Computed values

| Crystal | Symmetry | System | Method | Remark | Result |
|---|---|---|---|---|---|
| MgCp2 adsorbed on bare Ge(100), with buckled dimers (p(2×2)) | - | adsorbed without dissociation, 0.78/nm² | ωB97M-V//r2SCAN+rVV10 | the same calculation in r2SCAN+rVV10 missed its lab check; partly dissociated, with a bond stretched by over 18% | adsorption energy (negative if bound) -1.48 eV |
| HfRhSi | Pnma, no. 62 | r2SCAN-relaxed structure, b < a < c | r2SCAN + Boltzmann transport with a constant mean free path | this method missed its lab check; the bands' parts of the mean Hall coefficient nearly cancel, so unequal scattering could change even its sign | apparent carrier density from the size of the mean Hall coefficient at 295 K 8.62 ×10²² cm⁻³; Hall mobility at 295 K per nm of mean free path 0.439 cm²/(V s) |
| H-decorated O vacancy near the interface of amorphous HfO2 on amorphous In2O3 | - | 1.0 Å into the a-HfO2 from interface 1 | HSE06 | one site in one model | net spin moment (charge state +1) 0.00 μB; length of the H atom's shortest bond, to In (charge state +1) 2.007 Å; intrinsic atomic orbital (IAO) charge of the H atom (charge state +1) -0.28 e |
| Ca3Au | Pnma, no. 62 | r²SCAN geometry, c < a < b setting | r2SCAN with spin–orbit coupling | - | product ρλ of resistivity and mean free path (constant mean free path, along a) 29.7 ×10⁻¹⁶ Ω m²; product ρλ of resistivity and mean free path (constant mean free path, along b) 23.5 ×10⁻¹⁶ Ω m²; product ρλ of resistivity and mean free path (constant mean free path, along c) 26.8 ×10⁻¹⁶ Ω m²; product ρλ of resistivity and mean free path (constant mean free path, from the conductivity's mean over directions) 26.4 ×10⁻¹⁶ Ω m² |
| am-InGaZnO4 | - | Ga atom (bonded to 4 O; 3.85 Å from the defect) at interstitial H (charge -1; as a hydroxyl; nearest metals In at 2.6 Å, Zn at 2.6 Å, Ga at 2.7 Å, Ga at 2.8 Å and In at 3.0 Å) | r2SCAN | such values missed their lab check; a learned potential made the glass; metals trap two of the electrons, and in HSE06 such forms are almost never as stable as charge +1; includes a lasting rearrangement of the glass | quadrupole coupling C_Q of ⁷¹Ga 17.4 MHz; field-gradient asymmetry η 0.84 |
| perovskite SrTiO3 with 4 Ca for Sr in 8 formula units | - | one quasi-random cell, (110) film at -2% biaxial strain, space group Pm, pseudocubic axes a ≤ b | LDA | not checked against measurements; the perovskite cell's tilts and polarity may come from its cation order; for one orientation of the dopants | mean bond angle at the anions that join octahedra 159.3 degrees; largest deviation of a cell angle from 90° 2.0 degrees |
| Cl-terminated α-cristobalite SiO2(101) (4.9 Cl/nm²) | - | HfCl4 adsorbed, simulation cell cross-section 1.63 nm² | transition-state theory on HSE06-D3(BJ)//r2SCAN+rVV10 | not checked against measurements | log10 of the rate constant of molecular desorption in s⁻¹ (150 °C) 11.8; log10 of the rate constant of molecular desorption in s⁻¹ (250 °C) 12.7 |
| GaN(0001), with three F for every four top Ga atoms | - | etch step *GaF2 + *N + HF(g) + HF(g) → *GaF2-F + *N-H + HF(g) (HF splitting its H-F bond over GaF2 and N, with a second HF as the proton's relay), 1.05 nm^2 surface supercell | rev-vdW-DF2//r2SCAN+rVV10 | not checked against measurements; a barrierless path may exist; a higher saddle may lie on the way; other bonds change too; the polar slab has an unscreened field; the product isn't quite the equation's; the saddle covers only a later part of the step; the saddle covers only part of the step | reverse barrier (from the adsorbed products) 0.74 eV |
| the aqueous cleavage of the Si-O bond of Si(OSiH3)2Cl-OSiH3 (a cluster model of SiO2) by HF2⁻ | - | 3 further explicit waters, etchant at 1 mol/L, associative path | r2SCAN-D4/SMD//B3LYP-D4 | this method missed its lab check | Gibbs energy barrier at 25 °C (largest rise from the reactants or any minimum reached first) 46.7 kJ/mol; log10 of the Eyring rate per bond in s⁻¹ (25 °C, 1 mol/L of etchant) 4.6 |
| CH3C(CH2)OH* → CH3C(CH)OH* + H* on Co/Si-terminated CoSi2(110) | - | - | RPBE//rev-vdW-DF2 | - | activation barrier from the adsorbed reactant 0.78 eV; energy of the transition state relative to the gas-phase reactant 0.45 eV |
| hydroxylated monoclinic HfO2(-111), with 2.3 terminal OH and 2.3 bridging OH per nm² | - | N atom (bonded to 2 C) of intact adsorbed 1,2,4-triazole, coverage 0.76 per nm² | PBEsol ΔSCF on r2SCAN+rVV10 geometries | its lab check passed, but had no case like this | core-level N 1s binding energy (from the vacuum level of the adsorbate-free surface, calibrated to one measured line) 404.41 eV |
| amorphous indium gallium oxide with an atomic In:Ga ratio of 1:1 | - | O atom (neighbours Ga at 1.84 Å (which has 4 O), In at 2.06 Å (4 O), In at 2.27 Å (6 O); H at 2.05 Å; 2.05 Å from the defect) at interstitial H (charge 0; as H on metal; nearest metals In at 1.9 Å, Ga at 2.3 Å, In at 2.5 Å, Ga at 2.9 Å and In at 3.1 Å) | LAK on r2SCAN geometries | a learned potential made the glass; the structure isn't a minimum in HSE06; this form is never the stable one in HSE06 | net s spin on the atom (in its PAW sphere) 0.005 electrons; net p spin on the atom (in its PAW sphere) 0.143 electrons |
| polar o-Hf0.5Zr0.5O2 with 6.25% of the cations replaced by Lu and 1.56% of the O sites left vacant as compensation | - | (001) thin film under +2% epitaxial strain, equal biaxial, one Hf15Zr15Lu2O63 SQS supercell, single-domain, Cartesian 1 along the longest lattice vector of the polar cell, 3 along +P with fluorite as the zero of polarization | r2SCAN | not checked against measurements | elastic constant C11 224 GPa; elastic constant C22 356 GPa; elastic constant C33 351 GPa; elastic constant C23 107 GPa; elastic constant C13 65 GPa; elastic constant C12 67 GPa |
| β-ZrF4 (-111) facet | - | ligand transfer F* + Sn(acac)2 → acac* + SnF(acac), which hands acac to a top Zr atom (originally bonded to 6 F), 1.80 nm^2 surface supercell | HSE06-D3(BJ)//r2SCAN+rVV10 | r2SCAN+rVV10 missed its lab check on barriers; a lower path may exist; no saddle was found | overall barrier (largest rise from any state to a later one, desorption included) 1.27 eV |
| the reaction Hf(NH2)Br* → Hf(NH2)* + Br* on Hf/N-terminated HfN(100) | - | - | r2SCAN+rVV10//rev-vdW-DF2 | the same calculation in rev-vdW-DF2 missed its lab check; the program warned about an electronic state | activation barrier from the adsorbed reactant 1.00 eV |
| MgAl2O4 in non-crystalline form | - | reaction Mg-O + H2O → Mg-OH + H-O of one molecule with one Mg-O bond, attack at Mg in 5-fold O coordination, breaking a typical 2.08 Å bond to O, which has 1 Al and 3 Mg nearest neighbors and bond angles of 89°, 109° and 128° with that bond | PBE0-D3(BJ) on r2SCAN+rVV10 geometries | barely checked against measurements; a learned potential made the glass; other bonds change too; probably about 0.2 eV too low, to judge by coupled cluster on molecules; the search is unsure in glasses with a metal; includes the molecule's move from another atom, where it may react more easily | activation barrier (from the molecule's lowest state beside the bond) 0.81 eV |
| otherwise clean mixed-dimer InP(001)-(2×4) surface | - | reaction H2(g) + CH3* → H* + CH4(g) (exchange with a surface group; the molecule's H atom bonds to the surface group's C atom, and the rest of the molecule stays on the surface) at a surface In atom, H adsorbed on a neighbouring P atom, 2.77 nm² slab cell | transition-state theory on RPBE//r2SCAN+rVV10 | not checked against measurements | log10 of the rate of crossing the barrier in s⁻¹ (from the gas at 1 Torr, per free site, 400 °C) -10.4; log10 of the rate of crossing the barrier in s⁻¹ (from the gas at 1 Torr, per free site, 550 °C) -7.7; log10 of the rate of crossing the barrier in s⁻¹ (from the gas at 1 Torr, per free site, 700 °C) -5.9 |
| Sc at the Σ3 symmetric tilt boundary with (111) boundary plane and [1-10] tilt axis in fcc Cu | - | one segregated atom for every 0.66 nm² of boundary | PBEsol | the same calculation in r2SCAN missed its lab check | segregation energy from a substitutional site in bulk Cu (negative if bound) (most stable site) 0.05 eV |
| perovskite KTaO3 | - | stress-free, space group Pm-3m, pseudocubic axes a ≤ b ≤ c, single domain at 0 K and fixed strain | LDA | the same calculation in r2SCAN+rVV10 missed its lab check; the soft mode is very sensitive to the pseudopotentials | static permittivity along a 158; static permittivity along b 162; static permittivity along c 162 |
| the reaction Ru(cymene)(chd)* → Ru(cyclo[CH2CHCHCHCHCH])(cymene)* + H* on Ru(0001) precovered with 3.8 NH per nm² | - | 1.59 nm² cell, chd: 1,3-cyclohexadiene, cymene: p-cymene | harmonic transition-state theory on optB88-vdW//rev-vdW-DF2 | the same calculation in rev-vdW-DF2 missed its lab check on clean surfaces' barriers; any barrier to entering the layer is left out; may be too fast, as any rise to the separated fragments isn't counted | log10 of the reaction probability per collision from the gas (300 °C, if the layer doesn't block it) -2.5 |
| amorphous mixed oxide of indium, gallium and zinc in the atomic proportions 1:1:4 | - | Ga atom (bonded to 4 O; 3.97 Å from the defect) (the lower in shift of 2 such) at an O vacancy holding one H (charge -1; as H on metal; the missing O was bonded to 4 Zn; nearest metals Zn at 1.5 Å, Zn at 1.7 Å, In at 2.1 Å, Zn at 2.7 Å and Zn at 3.3 Å) | r2SCAN | not checked against measurements; a learned potential made the glass; it may ionize in a larger cell; metals trap two of the electrons, and in HSE06 such forms are almost never as stable as charge +1; without the cell's charged background, about 0.2 eV higher per unit of positive charge; with the core hole its sign may differ | initial-state Ga 1s binding-energy shift (relative to its element's mean in the defect-free film) -0.18 eV; initial-state Ga 1s binding-energy shift (relative to the same atom without the defect) -0.02 eV |
| the gas-phase dissociative electron attachment e⁻ + IrFCl → IrCl + F⁻ | - | - | CCSD(T)//ωB97X-D3(BJ) | not checked against measurements | thermochemical threshold energy at 0 K 1.34 eV |
| the reaction Mo((CH3)3CN)2(N(CH3)2)* → Mo((CH3)3CN)2* + N(CH3)2* on Mo(111) | - | - | RPBE//rev-vdW-DF2 | - | activation barrier from the adsorbed reactant 0.05 eV |
| TaI4(a) → TaI3(a) + I(a) on the Al-terminated (110) face of Al3Ta | - | - | rev-vdW-DF2 | this method puts whole depositions too far uphill | reaction energy (each species adsorbed separately) -0.43 eV |
| NiAl(110) with a terrace Cl coverage of 6.5 nm⁻² | - | etch step *AlCl2 + *Cl → AlCl3(g) (the Al is an adatom, and takes Cl from the terrace), 0.92 nm^2 surface supercell | r2SCAN+rVV10 | not checked against measurements; another form of the site takes a further ligand with no barrier; no saddle was found | activation barrier (from the start of the path) 0.00 eV; overall barrier (largest rise from any state to a later one, desorption included) 1.80 eV |
| gas-phase dissociation InCl2(NMe2) → InCl(NMe2) + Cl | - | - | B2GP-PLYP-D3(BJ)//ωB97X-D3(BJ) | not checked against measurements | bond dissociation energy at 0 K 3.63 eV |
| La2Rh7 | R-3m, no. 166 | r2SCAN-relaxed structure | PBEsol | - | mean Fermi velocity 2.85 ×10⁵ m/s |
| gaseous GaH(OMe) | - | name: hydrido(methoxo)gallium | binary-encounter-Bethe (BEB) theory on Hartree-Fock orbitals with an ωB97M-V threshold | not checked against measurements | peak total electron-impact ionization cross section 7.79 Å²; electron energy at the peak of the ionization cross section 80 eV |
| β-Ga2O3 | C2/m | Sb on Ga's site, octahedral Ga site, charge +2 | r2SCAN | - | displacement of Sb from the lattice site 0.04 Å |
| amorphous SiO2 containing one OH for every six silicon atoms (simulated as Si36O75H6) | - | reaction Si-O + H2O → Si-OH + H-O of one molecule with one Si-O bond, a single typical 1.62 Å bond between the attacked Si (bound to 4 O) and the leaving O (bound to 2 Si, bond angle 131°) | PBE0-D3(BJ) on r2SCAN+rVV10 geometries | the same calculation in r2SCAN+rVV10 missed its lab check on reaction energies; the glass is a bond-switching model | reaction energy (from the free gas and the empty glass, negative if favourable) 0.54 eV |
| gaseous Au(PF3)⁻ | - | singlet, anion of: (trifluorophosphine)gold | ωB97X-D3(BJ) | - | Hirshfeld charge on the Au atom -0.57 e; Hirshfeld charge on the trifluorophosphine ligand -0.43 e |
| polar o-Hf0.5Zr0.5O2 with 6.25% of the cations replaced by Ga and 1.56% of the O sites left vacant as compensation | - | biaxially strained (-1%) (111) film, single Hf15Zr15Ga2O63 SQS, coherent polarization reversal by exchange of the polar and nonpolar spacer layers | r2SCAN | the same calculation in r2SCAN+rVV10 missed its lab check; real films switch at far lower fields | intrinsic coercive field from the path's steepest slope (forward) 6.8 MV/cm; intrinsic coercive field from the path's steepest slope (backward) 5.8 MV/cm |